Calculated properties

free-standing (-111) slab of monoclinic (P21/c) Hf$_{0.5}$Zr$_{0.5}$O$_{2}$ with 6 cation layers, Hf/Zr planar ordering, bare, 1 Ba_Hf and 1 V_O per 44 Å² cell, dopants in the central layers
functional: LDA on r2SCAN+rVV10 geometries
remark: not checked against measurements
solution energy (taking up rock-salt BaO and giving off monoclinic HfO2): 1.693 eV per Ba
magnitude of the change on doping in the vacuum-level step: 0.24 eV